the gas-phase dissociative ionization e⁻ + NMe2 → MeN=CH2⁺ + H + 2 e⁻, parent molecule: dimethylaminyl radical | CCSD(T)//ωB97X-D3(BJ) (remark: not checked against measurements) | thermochemical threshold at 0 K 10.49 eV
dissociative electron capture by gaseous GeH₂Cl to give GeH₂⁻ and atomic chlorine | CCSD(T)//ωB97X-D3(BJ) (remark: not checked against measurements) | thermochemical threshold at 0 K 1.90 eV
gas-phase dissociative ionization e⁻ + AlMe(OH)2 → AlMe(OH) + OH⁺ + 2 e⁻ | B2GP-PLYP-D3(BJ)//ωB97X-D3(BJ) (remark: not checked against measurements) | thermochemical threshold at 0 K 18.45 eV
the gas-phase dissociative ionization e⁻ + Al(CF3)Cl → AlCl + CF3⁺ + 2 e⁻ | B2GP-PLYP-D3(BJ)//ωB97X-D3(BJ) (remark: not checked against measurements) | thermochemical threshold at 0 K 10.32 eV
gas-phase dissociative electron attachment e⁻ + BCl3(PMe3) → BCl2(PMe3)⁻ + Cl | B2GP-PLYP-D3(BJ)//ωB97X-D3(BJ) (remark: not checked against measurements) | thermochemical threshold at 0 K 4.46 eV
dissociative electron attachment to gas-phase MoBr₂(CO)₂ yielding Br⁻ and MoBr(CO)₂ | B2GP-PLYP-D3(BJ)//ωB97X-D3(BJ) (remark: not checked against measurements; a ground state's spin is unsure) | thermochemical threshold at 0 K 0.33 eV
gas-phase ion-pair formation e⁻ + HfF(NMe2)3 → HfF(NMe2)2⁺ + NMe2⁻ + e⁻ | PBE0-D3(BJ)//ωB97X-D3(BJ) (remark: not checked against measurements) | thermochemical threshold at 0 K 9.50 eV
gas-phase ion-pair formation e⁻ + MnCp2 → MnCp⁺ + Cp⁻ + e⁻ | ωB97M-V//ωB97X-D3(BJ) (remark: not checked against measurements; a ground state's spin is unsure) | thermochemical threshold at 0 K 7.87 eV
gas-phase ion-pair formation e⁻ + Sn(vinyl)2 → Sn(vinyl)⁺ + C2H3⁻ + e⁻ | ωB97M-V//ωB97X-D3(BJ) (remark: not checked against measurements) | thermochemical threshold at 0 K 8.79 eV
the gas-phase dissociative electron attachment e⁻ + HCO → CH⁻ + O | B2GP-PLYP-D3(BJ)//ωB97X-D3(BJ) (remark: not checked against measurements) | thermochemical threshold at 0 K 7.06 eV
gas-phase electron-impact dissociative ionization e + VOF₃ → VF₃⁺ + O + 2e | r²SCAN-D4//ωB97X-D3(BJ) (remark: not checked against measurements) | thermochemical threshold at 0 K 15.93 eV
gas-phase dissociative electron attachment e⁻ + Cu(allyl) → Cu⁻ + allyl | CCSD(T)//ωB97X-D3(BJ) (remark: not checked against measurements) | thermochemical threshold at 0 K 0.71 eV
gas-phase dissociative electron attachment e⁻ + GaHEt2 → GaEt2⁻ + H | r²SCAN-D4//ωB97X-D3(BJ) (remark: not checked against measurements) | thermochemical threshold at 0 K 2.33 eV
gas-phase dissociative ionization e⁻ + GePhCl3 → GePhCl2⁺ + Cl + 2 e⁻ | r²SCAN-D4//ωB97X-D3(BJ) (remark: not checked against measurements) | thermochemical threshold at 0 K 11.13 eV
gas-phase dissociative electron attachment e⁻ + W(O)Me → WMe⁻ + O | PBE0-D3(BJ)//ωB97X-D3(BJ) (remark: not checked against measurements) | thermochemical threshold at 0 K 6.45 eV
gas-phase dissociative ionization e⁻ + InMe3(PMe3) → InMe3⁺ + PMe3 + 2 e⁻ | B2GP-PLYP-D3(BJ)//ωB97X-D3(BJ) (remark: not checked against measurements) | thermochemical threshold at 0 K 8.76 eV
gas-phase dissociative electron attachment e⁻ + SnMe(NH2)2 → Sn(NH2)2⁻ + CH3 | B2GP-PLYP-D3(BJ)//ωB97X-D3(BJ) (remark: not checked against measurements) | thermochemical threshold at 0 K 0.71 eV
gas-phase electron-impact dissociative ionization e + WH₂F₂ → WHF₂⁺ + H + 2e | ωB97M-V//ωB97X-D3(BJ) (remark: not checked against measurements; a ground state's spin is unsure) | thermochemical threshold at 0 K 11.22 eV
formation of the CHF₂CFCF₃⁺/F⁻ ion pair in electron collisions with free CF₃CF₂CHF₂ molecules, parent molecule: 1,1,1,2,2,3,3-heptafluoropropane | r²SCAN-D4//ωB97X-D3(BJ) (remark: not checked against measurements) | thermochemical threshold at 0 K 11.31 eV
gas-phase dissociative ionization e⁻ + In(allyl)2 → In(allyl) + allyl⁺ + 2 e⁻ | CCSD(T)//ωB97X-D3(BJ) (remark: not checked against measurements; a structure keeps a stray imaginary mode) | thermochemical threshold at 0 K 8.40 eV
gas-phase dissociative ionization e⁻ + Ru(OMe) → Ru⁺ + OCH3 + 2 e⁻ | ωB97M-V//ωB97X-D3(BJ) (remark: not checked against measurements; an atom's spin-orbit lowering may be too small) | thermochemical threshold at 0 K 9.76 eV
gas-phase reaction e + ZrHCl₃ → ZrCl₃ + H⁺ + 2e | B2GP-PLYP-D3(BJ)//ωB97X-D3(BJ) (remark: not checked against measurements) | thermochemical threshold at 0 K 16.43 eV
gas-phase dissociative ionization e⁻ + dmbd → CH3C(CH2)CCH2 + CH3⁺ + 2 e⁻, parent molecule: 2,3-dimethyl-1,3-butadiene | r²SCAN-D4//ωB97X-D3(BJ) | thermochemical threshold at 0 K 13.57 eV
gas-phase ion-pair formation e⁻ + SnMe2(tBu) → SnMe(tBu)⁺ + CH3⁻ + e⁻ | r²SCAN-D4//ωB97X-D3(BJ) (remark: not checked against measurements) | thermochemical threshold at 0 K 8.75 eV
gas-phase dissociative ionization e⁻ + Fe(C2Me2)(CO)3 → Fe(CO)3⁺ + MeC≡CMe + 2 e⁻, C2Me2: 2-butyne | PBE0-D3(BJ)//ωB97X-D3(BJ) (remark: not checked against measurements) | thermochemical threshold at 0 K 8.77 eV
gas-phase dissociative ionization e⁻ + Ge(NHMe)4 → Ge(NHMe)3 + NHMe⁺ (rearranged) + 2 e⁻ | B2GP-PLYP-D3(BJ)//ωB97X-D3(BJ) (remark: not checked against measurements) | thermochemical threshold at 0 K 9.40 eV
gas-phase ion-pair formation e⁻ + Hf(NMe2)(OH)2 → Hf(OH)2⁺ + NMe2⁻ + e⁻ | CCSD(T)//ωB97X-D3(BJ) (remark: not checked against measurements) | thermochemical threshold at 0 K 9.92 eV
the gas-phase dissociative electron attachment e⁻ + CoMe(CO)3 → Co(CO)3⁻ + CH3 | B2GP-PLYP-D3(BJ)//ωB97X-D3(BJ) (remark: not checked against measurements; the double hybrid and the other functionals disagree; a ground state's spin is unsure) | thermochemical threshold at 0 K -2.09 eV
dissociative electron ionisation of isolated SiCl₃(OH) (products: SiCl₃, OH⁺, 2 e⁻) | ωB97M-V//ωB97X-D3(BJ) (remark: not checked against measurements) | thermochemical threshold at 0 K 18.53 eV
the gas-phase ion-pair formation e⁻ + MoO2Cl2(OH2) → MoOCl2(OH2)⁺ + O⁻ + e⁻ | B2GP-PLYP-D3(BJ)//ωB97X-D3(BJ) (remark: not checked against measurements) | thermochemical threshold at 0 K 12.45 eV
dissociative electron attachment to gas-phase HfF₂Cl yielding F⁻ and HfFCl | CCSD(T)//ωB97X-D3(BJ) (remark: not checked against measurements; spin-contaminated) | thermochemical threshold at 0 K 3.39 eV
gas-phase dissociative electron attachment e⁻ + SnCl3(acac) → SnCl2(acac)⁻ + Cl, acac: acetylacetonato | B2GP-PLYP-D3(BJ)//ωB97X-D3(BJ) (remark: not checked against measurements) | thermochemical threshold at 0 K -0.01 eV